Simulation summary

r²SCAN+rVV10 run on amorphous SiO2 functionalized with Si-CH3 at 4.1 groups per nm², etch step (*O)3Si(CH3) + HF(g) + HF(g) → (*O)2SiF(CH3) + *OH + HF(g) (HF breaking the Si-O back bond, with a second HF as the proton's relay), reacting Si initially has nearest neighbors O at 1.61, 1.64 and 1.66 Å and C at 1.84 Å and loses its bond to the one at 1.66 Å, 1.45 nm² cell (remark: one patch of a glass that a learned potential made; one site of one small amorphous model; charges from the smooth valence density) finished: atoms-in-molecules charge on the reacting oxygen atom in the transition structure = -1.56 e, atoms-in-molecules charge on the reacting silicon atom in the transition structure = 3.11 e
r²SCAN+rVV10//rev-vdW-DF2 run on SiH2N(CH3)2 adsorbed on Si-terminated TaSi2(10-12) (remark: the same calculation in rev-vdW-DF2 missed its lab check) finished: E_form using CH4, NH3, SiH4 and H2 gases as references = -0.02 eV
r²SCAN on r²SCAN+rVV10 geometries run on 0.5 ML O(3-fold hollow)/Mo(110)-(2×1), surface Mo atom (bonded to H, O and 10 Mo; 1.2 Å below the adsorbate-free surface's top heavy atom) beside reacted EtSH (split into C2H5S (on Mo) and H (on Mo)), adsorbed at a surface density of 0.89 × 10¹⁴ per cm² (remark: other products may be lower) finished: ground-state partial charge on Mo from Bader analysis = 0.47 e, Bader charge of Mo with the core hole (hole charge included) = 0.01 e
LDA on r²SCAN+rVV10 geometries run on (010) 180° domain wall in orthorhombic Pca21 HfO2, with the tetragonal pattern reversed and the polar layers in register, which is locally Pbca, strained across the polar axis by 0% along a and +3% along b (remark: not checked against measurements) finished: DW energy = -14 mJ/m², barrier for the whole wall to move one step with oxygen crossing the cation plane = 266.3 mJ/m²
RPBE//rev-vdW-DF2 run on reaction NH2* → NH* + H* on Si-terminated ZrSi2(021) (axes c < a < b) finished: forward barrier Ea,fwd, referenced to the adsorbed reactant = 1.39 eV
r²SCAN with semicore states run on amorphous In-Ga-Zn oxide (In:Ga:Zn = 2:2:1), O atom (bonded to 2 In and 1 Ga at 1.85 to 2.16 Å), defect-free, quenched sample 2 (remark: such values missed their lab check; a learned potential made the glass) finished: electric quadrupole coupling constant C_Q of the O-17 nucleus = 4.48 MHz
r²SCAN+rVV10//rev-vdW-DF2 run on reaction NO* → N* + O* on Mo/Si-terminated tetragonal MoSi2(110) (remark: the same calculation in rev-vdW-DF2 missed its lab check) finished: forward barrier Ea,fwd, referenced to the adsorbed reactant = 0.04 eV
r²SCAN+rVV10 run on single In atom on freestanding 1H-WSe2 monolayer with two adjacent Se vacancies in the top Se layer, activated state for permeation through the membrane finished: structural deformation energy of the sheet = 5.62 eV
harmonic transition-state theory on RPBE//rev-vdW-DF2 run on RuH2(PF3)2* → RuH2(PF3)* + PF3* on Al-terminated RuAl(100) with 7.4 preadsorbed Al atoms/nm², 1.07 nm² surface supercell finished: log10(kf/s⁻¹) at 200 °C = 3.1, log10(kf/s⁻¹) at 300 °C = 4.9, log10(kf/s⁻¹) at 400 °C = 6.1, log10 of the backward rate constant in site⁻¹ s⁻¹ at 300 °C and unit coverages = 5.0
transition-state theory on ωB97M-V//r²SCAN+rVV10 run on β-Si3N4(0001) with 6.0 OH and 6.0 NH per nm², reaction O-H* + HfCp2Me2 → O-Hf(C5H5)2Me* + CH4 (HfCp2Me2 = bis(cyclopentadienyl)dimethylhafnium), 1.50 nm² cell, gas at 10 Pa (remark: r2SCAN+rVV10 missed its lab check on sticking probabilities; the slab has a lower form) finished: log10(r_net / s⁻¹) per site at 150 °C, competing reactions neglected = 0.0, log10(r_net / s⁻¹) per site at 250 °C, competing reactions neglected = -0.4, log10(r_net / s⁻¹) per site at 350 °C, competing reactions neglected = -0.6, log10(r_net / s⁻¹) per site at 450 °C, competing reactions neglected = -0.7
RPBE run on a single Cu adatom at a close-packed step, with Ti in every second site of its edge, of Cu(100) (remark: the same calculation in r2SCAN+rVV10 missed its lab check on barriers; the added element's arrangement is assumed) finished: terrace migration energy for hopping, upper terrace = 0.536 eV, Ed for hopping along the lower side of the step edge = 0.322 eV, interlayer hopping barrier Ea, upper step edge → lower terrace = 0.513 eV, ESB for a descending hop (descent transition state relative to terrace transition state) = -0.161 eV, activation energy for step descent via the exchange mechanism, starting at the upper edge = 0.247 eV, EES (exchange), descent saddle relative to terrace saddle = -0.427 eV
r²SCAN+rVV10 run on (001)-(2×1) surface of Si with a Ge surface layer one atom thick, clean away from the reaction site, reaction C(CH3)3* → H* + CH2C(CH3)2(g) (β-hydride elimination; the group's β H atom goes to a surface Ge atom that is two bonds from its site) at the two atoms of one dimer (Ge-C(CH3)3 and Ge-H), surface cell area 2.36 nm² (remark: not checked against measurements; a spin crossing wasn't calculated; a state with two lone dangling bonds may have a lower, spin-polarized form) finished: activation energy = 1.90 eV, activation energy of the reverse reaction starting from the adsorbed products = 1.07 eV, energetic span δE, max(Ej − Ei) with state j after state i, desorption included = 1.90 eV